Calculated properties

| Compound | Symmetry | Functional | Result |
|---|---|---|---|
| Au8Zn | Immm | r2SCAN meta-GGA | unscreened Drude plasma energy 7.71 eV; minimum Drude plasma frequency over polarization directions 7.60 eV; plasmonic figure of merit −ε′/ε″ at 633 nm 4.1; fraction of incident sunlight absorbed by an opaque specimen 20 %; daylight transmittance of a 10 nm film 58 %; hyperbolic bandwidth 0.00 eV |
| CeHBrCl | P63mc | r2SCAN+rVV10 | ΔE to next VB (same spin) 0.00 eV |